NiSbSe in P213; r²SCAN; interband ε_2 at 0.5 eV 82; interband ε_2 at 0.75 eV 25; interband ε_2 at 1 eV 23; interband ε_2 at 1.25 eV 26; interband ε_2 at 1.5 eV 20; interband ε_2 at 2 eV 19